Computed values

Formula	Symmetry	Method	Result
TiGe₂O₆	#15	DFT (r2SCAN)	rms vibrational amplitude of O in the a direction at 298 K 0.099 Å; rms displacement of O along the b axis at 298 K 0.122 Å; root mean square atomic displacement (O, ∥ c, 298 K) 0.101 Å
Zn(OH)F (zinc hydroxide fluoride)	#62	DFT (r2SCAN)	rms vibrational amplitude of H in the a direction at 298 K 0.184 Å; rms displacement of H along the b axis at 298 K 0.173 Å; root mean square atomic displacement (H, ∥ c, 298 K) 0.116 Å; rms vibrational amplitude of F in the a direction at 298 K 0.100 Å; rms displacement of F along the b axis at 298 K 0.106 Å; root mean square atomic displacement (F, ∥ c, 298 K) 0.108 Å
Sr₃Ta₂O₈	#15	DFT (r2SCAN)	rms vibrational amplitude of O in the a direction at 298 K 0.088 Å; rms displacement of O along the b axis at 298 K 0.090 Å; root mean square atomic displacement (O, ∥ c, 298 K) 0.082 Å
Tb2Cu(SO4)2(OH)4	P21/c	DFT (r2SCAN)	rms vibrational amplitude of H in the a direction at 298 K 0.124 Å; rms displacement of H along the b axis at 298 K 0.176 Å; root mean square atomic displacement (H, ∥ c, 298 K) 0.171 Å; rms vibrational amplitude of S in the a direction at 298 K 0.067 Å; rms displacement of S along the b axis at 298 K 0.081 Å; root mean square atomic displacement (S, ∥ c, 298 K) 0.082 Å
Na₂HfSi₂O₇	#2	DFT (r2SCAN)	rms vibrational amplitude of Si in the a direction at 298 K 0.065 Å; rms displacement of Si along the b axis at 298 K 0.067 Å; root mean square atomic displacement (Si, ∥ c, 298 K) 0.068 Å; rms vibrational amplitude of O in the a direction at 298 K 0.097 Å; rms displacement of O along the b axis at 298 K 0.092 Å; root mean square atomic displacement (O, ∥ c, 298 K) 0.094 Å
SrLaAsSe	#160	r2SCAN+rVV10	root mean square atomic displacement (Sr, ∥ c, 298 K) 0.091 Å; rms vibrational amplitude of strontium in a direction perpendicular to c at 298 K 0.095 Å; root mean square atomic displacement (La, ∥ c, 298 K) 0.087 Å; rms vibrational amplitude of lanthanum in a direction perpendicular to c at 298 K 0.083 Å; root mean square atomic displacement (As, ∥ c, 298 K) 0.091 Å; rms vibrational amplitude of arsenic in a direction perpendicular to c at 298 K 0.086 Å
In₃GeO₆	#36	DFT (r2SCAN)	rms vibrational amplitude of In in the a direction at 298 K 0.079 Å; rms displacement of In along the b axis at 298 K 0.077 Å; root mean square atomic displacement (In, ∥ c, 298 K) 0.076 Å; rms vibrational amplitude of Ge in the a direction at 298 K 0.075 Å; rms displacement of Ge along the b axis at 298 K 0.072 Å; root mean square atomic displacement (Ge, ∥ c, 298 K) 0.071 Å
SrSnSiO5	C2/c	DFT (r2SCAN)	rms vibrational amplitude of Sr in the a direction at 298 K 0.120 Å; rms displacement of Sr along the b axis at 298 K 0.066 Å; root mean square atomic displacement (Sr, ∥ c, 298 K) 0.174 Å; rms vibrational amplitude of Sn in the a direction at 298 K 0.064 Å; rms displacement of Sn along the b axis at 298 K 0.064 Å; root mean square atomic displacement (Sn, ∥ c, 298 K) 0.058 Å
AgIn4SbSe8	R3m	r2SCAN+rVV10	root mean square atomic displacement (Ag, ∥ c, 298 K) 0.161 Å; rms vibrational amplitude of silver in a direction perpendicular to c at 298 K 0.165 Å; root mean square atomic displacement (In, ∥ c, 298 K) 0.158 Å; rms vibrational amplitude of indium in a direction perpendicular to c at 298 K 0.136 Å; root mean square atomic displacement (Sb, ∥ c, 298 K) 0.121 Å; rms vibrational amplitude of antimony in a direction perpendicular to c at 298 K 0.148 Å
ordered Cs₀.₅Li₀.₅F	#15	DFT (r2SCAN)	rms vibrational amplitude of F in the a direction at 298 K 0.147 Å; rms displacement of F along the b axis at 298 K 0.177 Å; root mean square atomic displacement (F, ∥ c, 298 K) 0.142 Å
NiS₆F₂	#12	r2SCAN+rVV10	rms vibrational amplitude of Ni in the a direction at 298 K 0.112 Å; rms displacement of Ni along the b axis at 298 K 0.124 Å; root mean square atomic displacement (Ni, ∥ c, 298 K) 0.158 Å; rms vibrational amplitude of S in the a direction at 298 K 0.123 Å; rms displacement of S along the b axis at 298 K 0.133 Å; root mean square atomic displacement (S, ∥ c, 298 K) 0.151 Å
Sc4OsCl4	C2/c	DFT (r2SCAN)	rms vibrational amplitude of Sc in the a direction at 298 K 0.087 Å; rms displacement of Sc along the b axis at 298 K 0.086 Å; root mean square atomic displacement (Sc, ∥ c, 298 K) 0.083 Å; rms vibrational amplitude of Os in the a direction at 298 K 0.072 Å; rms displacement of Os along the b axis at 298 K 0.071 Å; root mean square atomic displacement (Os, ∥ c, 298 K) 0.062 Å
Y₉In₃N₂	#164	DFT (r2SCAN)	root mean square atomic displacement (Y, ∥ c, 298 K) 0.091 Å; rms vibrational amplitude of yttrium in a direction perpendicular to c at 298 K 0.090 Å; root mean square atomic displacement (In, ∥ c, 298 K) 0.090 Å; rms vibrational amplitude of indium in a direction perpendicular to c at 298 K 0.090 Å; root mean square atomic displacement (N, ∥ c, 298 K) 0.084 Å; rms vibrational amplitude of nitrogen in a direction perpendicular to c at 298 K 0.082 Å
SrCuCrS₃	#11	DFT (r2SCAN)	rms vibrational amplitude of Sr in the a direction at 298 K 0.103 Å; rms displacement of Sr along the b axis at 298 K 0.079 Å; root mean square atomic displacement (Sr, ∥ c, 298 K) 0.100 Å; rms vibrational amplitude of Cu in the a direction at 298 K 0.127 Å; rms displacement of Cu along the b axis at 298 K 0.105 Å; root mean square atomic displacement (Cu, ∥ c, 298 K) 0.099 Å
CsPO2N2H4	P43212	DFT (r2SCAN)	root mean square atomic displacement (Cs, ∥ c, 298 K) 0.160 Å; rms vibrational amplitude of cesium in a direction perpendicular to c at 298 K 0.140 Å; root mean square atomic displacement (P, ∥ c, 298 K) 0.124 Å; rms vibrational amplitude of phosphorus in a direction perpendicular to c at 298 K 0.119 Å; root mean square atomic displacement (O, ∥ c, 298 K) 0.162 Å; rms vibrational amplitude of oxygen in a direction perpendicular to c at 298 K 0.143 Å
Tl₂ZrS₃	#11	r2SCAN+rVV10	rms vibrational amplitude of Tl in the a direction at 298 K 0.164 Å; rms displacement of Tl along the b axis at 298 K 0.149 Å; root mean square atomic displacement (Tl, ∥ c, 298 K) 0.154 Å; rms vibrational amplitude of Zr in the a direction at 298 K 0.104 Å; rms displacement of Zr along the b axis at 298 K 0.087 Å; root mean square atomic displacement (Zr, ∥ c, 298 K) 0.105 Å
CaZrS₃ (calcium zirconium sulfide)	#62	DFT (r2SCAN)	rms vibrational amplitude of S in the a direction at 298 K 0.087 Å; rms displacement of S along the b axis at 298 K 0.084 Å; root mean square atomic displacement (S, ∥ c, 298 K) 0.089 Å
BaCaSn	#62	DFT (r2SCAN)	rms vibrational amplitude of Sn in the a direction at 298 K 0.112 Å; rms displacement of Sn along the b axis at 298 K 0.106 Å; root mean square atomic displacement (Sn, ∥ c, 298 K) 0.113 Å
Co₅SbO₈	#15	r2SCAN+U	rms vibrational amplitude of Co in the a direction at 298 K 0.073 Å; rms displacement of Co along the b axis at 298 K 0.072 Å; root mean square atomic displacement (Co, ∥ c, 298 K) 0.073 Å; rms vibrational amplitude of Sb in the a direction at 298 K 0.060 Å; rms displacement of Sb along the b axis at 298 K 0.059 Å; root mean square atomic displacement (Sb, ∥ c, 298 K) 0.057 Å
Mg₃B₇O₁₃F boracite	-	DFT (r2SCAN)	root mean square atomic displacement (F, ∥ c, 298 K) 0.101 Å; rms vibrational amplitude of fluorine in a direction perpendicular to c at 298 K 0.085 Å
Ba3SrSn2	Ibam	DFT (r2SCAN)	rms vibrational amplitude of Sn in the a direction at 298 K 0.139 Å; rms displacement of Sn along the b axis at 298 K 0.118 Å; root mean square atomic displacement (Sn, ∥ c, 298 K) 0.138 Å
BaP₃	#14	r2SCAN+rVV10	rms vibrational amplitude of Ba in the a direction at 298 K 0.102 Å; rms displacement of Ba along the b axis at 298 K 0.120 Å; root mean square atomic displacement (Ba, ∥ c, 298 K) 0.109 Å; rms vibrational amplitude of P in the a direction at 298 K 0.106 Å; rms displacement of P along the b axis at 298 K 0.103 Å; root mean square atomic displacement (P, ∥ c, 298 K) 0.100 Å
BaPt₂P₃	#14	DFT (r2SCAN)	rms vibrational amplitude of P in the a direction at 298 K 0.081 Å; rms displacement of P along the b axis at 298 K 0.068 Å; root mean square atomic displacement (P, ∥ c, 298 K) 0.097 Å
Sc₃GaO₆	#36	DFT (r2SCAN)	rms vibrational amplitude of Sc in the a direction at 298 K 0.064 Å; rms displacement of Sc along the b axis at 298 K 0.070 Å; root mean square atomic displacement (Sc, ∥ c, 298 K) 0.063 Å; rms vibrational amplitude of Ga in the a direction at 298 K 0.077 Å; rms displacement of Ga along the b axis at 298 K 0.067 Å; root mean square atomic displacement (Ga, ∥ c, 298 K) 0.055 Å
LiMnVO₄	#63	r2SCAN+U	rms vibrational amplitude of V in the a direction at 298 K 0.068 Å; rms displacement of V along the b axis at 298 K 0.068 Å; root mean square atomic displacement (V, ∥ c, 298 K) 0.074 Å; rms vibrational amplitude of O in the a direction at 298 K 0.094 Å; rms displacement of O along the b axis at 298 K 0.089 Å; root mean square atomic displacement (O, ∥ c, 298 K) 0.089 Å
PbB₂O₃F₂	#157	DFT (r2SCAN)	root mean square atomic displacement (Pb, ∥ c, 298 K) 0.088 Å; rms vibrational amplitude of lead in a direction perpendicular to c at 298 K 0.089 Å; root mean square atomic displacement (B, ∥ c, 298 K) 0.083 Å; rms vibrational amplitude of boron in a direction perpendicular to c at 298 K 0.066 Å; root mean square atomic displacement (O, ∥ c, 298 K) 0.098 Å; rms vibrational amplitude of oxygen in a direction perpendicular to c at 298 K 0.069 Å
SrMgBiF	P4/nmm	r2SCAN+rVV10	root mean square atomic displacement (F, ∥ c, 298 K) 0.116 Å; rms vibrational amplitude of fluorine in a direction perpendicular to c at 298 K 0.115 Å
Ca(OH)₂ (calcium dihydroxide)	#14	DFT (r2SCAN)	rms vibrational amplitude of Ca in the a direction at 298 K 0.091 Å; rms displacement of Ca along the b axis at 298 K 0.086 Å; root mean square atomic displacement (Ca, ∥ c, 298 K) 0.087 Å; rms vibrational amplitude of O in the a direction at 298 K 0.102 Å; rms displacement of O along the b axis at 298 K 0.104 Å; root mean square atomic displacement (O, ∥ c, 298 K) 0.106 Å
Mg30CdZnO32	P4/mmm	DFT (r2SCAN)	root mean square atomic displacement (O, ∥ c, 298 K) 0.064 Å; rms vibrational amplitude of oxygen in a direction perpendicular to c at 298 K 0.064 Å
Hf3N4	C2/m	DFT (r2SCAN)	rms vibrational amplitude of Hf in the a direction at 298 K 0.058 Å; rms displacement of Hf along the b axis at 298 K 0.055 Å; root mean square atomic displacement (Hf, ∥ c, 298 K) 0.055 Å; rms vibrational amplitude of N in the a direction at 298 K 0.064 Å; rms displacement of N along the b axis at 298 K 0.060 Å; root mean square atomic displacement (N, ∥ c, 298 K) 0.062 Å
PbS2	I4/mcm	DFT (r2SCAN)	root mean square atomic displacement (Pb, ∥ c, 298 K) 0.133 Å; rms vibrational amplitude of lead in a direction perpendicular to c at 298 K 0.165 Å; root mean square atomic displacement (S, ∥ c, 298 K) 0.129 Å; rms vibrational amplitude of sulfur in a direction perpendicular to c at 298 K 0.112 Å
NdTm₃S₆	#11	DFT (r2SCAN)	rms vibrational amplitude of S in the a direction at 298 K 0.084 Å; rms displacement of S along the b axis at 298 K 0.085 Å; root mean square atomic displacement (S, ∥ c, 298 K) 0.083 Å